Computed values

PBEsol gives diffusion of the pair of substitutional Si and a vacancy on Ti sites along the Σ5 (310)[001] symmetric tilt grain boundary in rock-salt TiN (remark: not checked against measurements) a ΔE_seg (reference: same defect in bulk TiN, negative = segregation favored) of -0.87 eV.